DFT results

With r2SCAN+rVV10//rev-vdW-DF2, we obtain for SiH₃Cl* on acac-precovered NiSi(111) (mixed Ni–Si termination, 1.9 acac ligands/nm²) (1.54 nm² cell, acac: acetylacetonate) (remark: the same calculation in rev-vdW-DF2 missed its lab check on clean surfaces; the clean surface's cell may differ in width) a change in adsorption energy from the clean surface (positive if weaker) of -0.13 eV. Calculations on the dissociation of adsorbed O₂ into 2 O adatoms on Rh(111) with CO preadsorbed at 9.9 nm⁻² (in-plane cell area 1.01 nm²) with harmonic transition-state theory on optB88-vdW//rev-vdW-DF2 (remark: the same calculation in rev-vdW-DF2 missed its lab check on clean surfaces' barriers; any barrier to entering the layer is left out) yield a log10 of the reaction probability per collision from the gas (300 °C, if the layer doesn't block it) of 0.0. With HSE06 on r2SCAN geometries, we obtain for an O atom (neighbours Ga at 1.83 Å (which has 4 O), Ga at 1.88 Å (4 O), In at 2.18 Å (6 O); 2.45 Å from the defect) at interstitial H (charge -1; as H on metal; nearest metals Ga at 1.5 Å, Ga at 2.6 Å, Ga at 2.9 Å, In at 2.9 Å and Ga at 3.0 Å) in amorphous In-Ga-O with In:Ga = 1:1 (remark: such values missed their lab check; a learned potential made the glass; usually not the lowest form at this charge; includes a lasting rearrangement of the glass) a quadrupole coupling C_Q of ¹⁷O of 4.63 MHz and a field-gradient asymmetry η of 0.56. With DD-r2SCAN, we obtain for a phosphorus–arsenic defect pair (PGe–AsGe) in germanium (Ge) (spin state with total moment 1 μB for defect charge +1 and 0 μB for defect charge 0, metastable form of the defect at charge 0) (remark: the pair isn't bound at some charges; such values missed their lab check) an emission width at 0 K (electron capture at charge +1) of 0.08 eV and an emission width at 0 K (hole capture at charge 0) of 0.12 eV. With RPBE//rev-vdW-DF2, we obtain for the reaction Ni(iPr-dad)2(g) + 2 (CH3)3CNH2(g) → Ni(s) + 6 CH3CH(CH3)NCH2(g) (iPr-dad: 1,4-diisopropyl-1,4-diazabutadiene) (remark: this method missed its lab check, putting depositions too far uphill) an electronic reaction energy of 2.31 eV, a reaction free energy with each gas at 1 bar (200 °C) of -0.88 eV, a reaction free energy with each gas at 1 bar (300 °C) of -1.47 eV and a reaction free energy with each gas at 1 bar (400 °C) of -2.05 eV. Calculations on the band of the symmetric N-C stretch of CH3 bonded to N (one mode per cell) at the reacting site after the step N-Hf(NH2)(NMe2)2* + NH3 → N-Hf(NH2)2(NMe2)* + HNMe2 (earlier: Hf(NMe2)4 binds at N-H and loses NMe2 as HNMe2, then NH3 replaces the grafted group's NMe2 with NH2, releasing HNMe2) on (0001) surface of β-Si₃N₄ bearing 6.0 NH₂ and 6.0 NH per square nanometer (in-plane cell area of 1.5 nm²) with r2SCAN+rVV10 (remark: not checked against measurements; the product may have lower forms) yield an infrared intensity (per cell, field normal to the surface) of 0.9 km/mol. With r2SCAN+rVV10, we obtain for a Cl atom (bonded to Ta; Cl-Ta 2.34 Å; one of 4 alike) of intact adsorbed TaCl5 on H/Si₀.₅Ge₀.₅(100)-(2×1) with two H per dimer, one on each atom (surface coverage 0.82 nm⁻²) (remark: one random arrangement of the alloy) a height above the adsorbate-free surface's top heavy atom of 2.1 Å. With PBE0-D3(BJ)/SMD//B3LYP-D4, we obtain for In-O bond breaking by HF(aq) plus H₃O⁺(aq) in In₂O₃ modeled as an InCl₂(H₂O)-OIn(OH)₂(H₂O) cluster (3 additional explicit water molecules, 1 M preassociated etchant, incoming ligand binds to the metal first) (remark: this method missed its lab check; a structure keeps a stray imaginary mode; includes the metal's uptake of water; the metal may hold too few waters; forms with a further bridge, which can be much lower, were left out) a Gibbs energy of the reactant complex relative to the separated reactants (25 °C) of -90.8 kJ/mol. Calculations on an O atom (neighbours Ga at 1.84 Å (which has 4 O), In at 2.12 Å (5 O), In at 2.16 Å (5 O); 3.27 Å from the defect) at an O vacancy with one H 3.4 Å away (charge -1; as H on metal; the missing O was bonded to 3 In and 1 Ga; the metals nearest to the vacant site are Ga at 1.5 Å, Zn at 1.9 Å, Ga at 2.2 Å, Zn at 3.2 Å and Ga at 3.3 Å) in InGaZnO₄ in the amorphous state with HSE06 ΔSCF on r2SCAN geometries (remark: not checked against measurements; a learned potential made the glass; metals trap two of the electrons, and in HSE06 such forms are almost never as stable as charge +1; without the cell's charged background, about 0.2 eV higher per unit of positive charge) yield a core-level O 1s binding-energy shift (relative to its element's mean in the defect-free film) of -0.06 eV. Calculations on magnesium aluminium oxide (MgAl₂O₄) (space group Fd-3m) (spinel, shear system (111)[11-2], other stress components relaxed) with r2SCAN meta-GGA (remark: past the first instability in r2SCAN) yield a true shear stress (at 52.5% shear strain) of 23.6 GPa. Calculations on an O atom (of a hydroxyl; neighbours Ga at 1.93 Å (which has 5 O), Zn at 2.18 Å (5 O), Zn at 2.24 Å (5 O); H at 0.971 Å; 0.97 Å from the defect) at interstitial H (charge +1; as a hydroxyl; nearest metals Ga at 2.3 Å, Zn at 2.6 Å, Zn at 2.6 Å, Ga at 3.0 Å and Zn at 3.3 Å) in amorphous Ga-Zn-O with Ga:Zn = 2:1 with r2SCAN meta-GGA (remark: not checked against measurements; a learned potential made the glass; without the cell's charged background, about 0.2 eV higher per unit of positive charge; with the core hole its sign may differ) yield an initial-state O 1s binding-energy shift (relative to its element's mean in the defect-free film) of 1.17 eV and an initial-state O 1s binding-energy shift (relative to the same atom without the defect) of 1.41 eV. With r2SCAN+rVV10, we obtain for the polar orthorhombic Pca21 phase of ZrO₂ in which aluminum replaces 6.25% of the cations, filling consecutive cation planes normal to c one at a time, and 1.56% of the oxygen atoms are removed for charge balance (relaxed lattice, Zr₃₀Al₂O₆₃ simulation cell) (remark: not checked against measurements) a lattice constant a of 5.259 Å, a lattice constant b of 5.049 Å and a lattice constant c of 5.072 Å. With r2SCAN meta-GGA, we obtain for an O atom (bonded to 1 In and 2 Ga; 3.63 Å from the defect) at interstitial H (charge -1; as H on metal; nearest metals Ga at 1.8 Å, In at 2.1 Å, Ga at 2.5 Å, Zn at 2.6 Å and Ga at 2.6 Å) in amorphous oxide with a metal composition of In:Ga:Zn = 1:3:2 (remark: not checked against measurements; a learned potential made the glass; usually not the lowest form at this charge; without the cell's charged background, about 0.2 eV higher per unit of positive charge; with the core hole its sign may differ) an initial-state O 1s binding-energy shift (relative to its element's mean in the defect-free film) of -0.58 eV and an initial-state O 1s binding-energy shift (relative to the same atom without the defect) of -0.31 eV. Calculations on the reaction Cu* + Cl* + HI(g) → Cu vacancy + CuI(g) + HCl(g) at a top Cu atom (originally bonded to 3 Cl) on CuCl(110) (surface area of 1.60 nm² per cell) with ωB97M-V//r2SCAN+rVV10 (remark: r2SCAN+rVV10 missed its lab check on which materials etch; the whole slab distorted, so it may not be the real surface) yield an overall reaction energy per atom removed of 2.29 eV. Calculations on diffusion of the Al self-interstitial along the Σ3 (112)[1-10] symmetric tilt grain boundary in CsCl-type IrAl with RPBE (remark: not checked against measurements) yield a segregation energy from the same defect in bulk IrAl (negative if bound) of -2.58 eV. With HSE06 hybrid DFT, we obtain for a zinc–oxygen defect pair (ZnGa–OP) in gallium monophosphide (GaP) (charge -1, spin 1/2, about Cs symmetry, nucleus: P with 4 Ga at 2.35 to 2.39 Å, 2.39 Å from the atom with the most spin) (remark: this charge is never the stable one; the isotropic part lacks core polarization) an isotropic ³¹P hyperfine coupling a of 92.6 MHz and an axial ³¹P hyperfine coupling b (A∥ = a + 2b) of 13.9 MHz. With r2SCAN+rVV10, we obtain for CH₄ on α-quartz SiO₂(10-10) bearing 7.6 vicinal silanols per nm² (undissociated, 0.76 molecules/nm²) a net Bader charge on the adsorbate of 0.01 e and a vacuum level shift on adsorption of -0.05 eV. Calculations on HF₂⁻-mediated Si–Ge bond scission in the SiGe model cluster SiF₃-Ge(GeH₃)₃ in water (plus 3 explicit H2O, etchant conc. 1 M, proceeding associatively) with LC-ωPBE-D3(BJ)/SMD//B3LYP-D4 (remark: this method missed its lab check; in ωB97M-V/SMD it lies below a neighboring minimum, so is no barrier from that side) yield a Gibbs energy of the fourth transition state relative to the separated reactants (H transfer, 25 °C) of 2.1 kJ/mol. Calculations on the SiH₂I₂ adsorption complex on clean Ti(0001) (coverage 0.84 per nm², reacted: split into SiH (on Ti), H (on Ti) and 2 × I (on Ti), 1 Si-H and 2 I-Si bonds opened) with r2SCAN+rVV10 (remark: the slab's magnetism is unchecked; the slab's magnetism is probably much exaggerated; some Bader basins are ill defined) yield a net Bader charge on the adsorbate's original atoms of -3.20 e. Calculations on a lutetium substitutional on hafnium (LuHf) in monoclinic hafnium(IV) oxide (space group P2₁/c) (charge +1, spin 1, about C1 symmetry, nucleus: O with 2 Hf at 2.14 to 2.17 Å and 1 Lu at 2.35 Å, with the most spin) with HSE06 hybrid DFT (remark: a lower, rearranged state exists) yield an isotropic ¹⁷O hyperfine coupling a of -22.1 MHz, an axial ¹⁷O hyperfine coupling b (A∥ = a + 2b) of -60.2 MHz, a quadrupole coupling eQVzz/h of ¹⁷O of -14.5 MHz, a field-gradient asymmetry η of 0.27, a net spin on the atom (in its Voronoi cell) of 0.812 electrons and a net s spin on the atom (in its PAW sphere) of 0.011 electrons. Calculations on N migration toward the surface in the Mo/Si-terminated tetragonal MoSi₂(110) slab (N coverage 9.3 nm⁻² (5 per cell), least strongly bound atom, lowest-energy site at depth 2.15–4.3 Å → lowest-energy subsurface site at depth ≤ 2.15 Å, others stay on the surface) with RPBE on rescaled rev-vdW-DF2 geometries (remark: not checked against measurements; the layer reconstructs the surface, and other reconstructions may be lower) yield an overall barrier (without zero-point energy) of 0.82 eV. With PBEsol on HSE06 geometries, we obtain for a vacancy–carbon defect pair (VB–CB) in boron nitride (BN) (space group F-43m) (charge -1, spin 1/2, about Cs symmetry, nucleus: B with 4 N at 1.48 to 1.60 Å, 3.05 Å from the atom with the most spin, mean of 2 alike) an isotropic ¹¹B hyperfine coupling a of -3.60 MHz, an axial ¹¹B hyperfine coupling b (A∥ = a + 2b) of 0.70 MHz, a quadrupole coupling eQVzz/h of ¹¹B of -1.09 MHz and a net spin on the atom (in its Voronoi cell) of 0.000 electrons. With RPBE ΔSCF on r2SCAN+rVV10 geometries, we obtain for an N atom (bonded to 3 F, and to Co of the surface) of intact adsorbed NF3 on clean (0001) surface of cobalt (surface coverage 1.19 nm⁻²) (remark: its lab check passed, but had no case like this; at best metastable, as a reacted form is lower) a core-level N 1s binding energy (from the Fermi level, calibrated to one measured line) of 404.46 eV. Calculations on the reaction O-H* + Ta(NMe2)5 → O-Ta(NMe2)4* + HNMe2 (first ligand exchange) on hydroxylated β-Ga2O3(010), with 5.8 terminal OH and 5.8 bridging OH per nm² (1.37 nm² cell) with r2SCAN+rVV10 (remark: this method missed its lab check on barriers; other bonds change too; the path ends above the lowest product, and the step's own rise may be far lower) yield an overall barrier (largest rise from any state to a later one, desorption included) of 0.53 eV.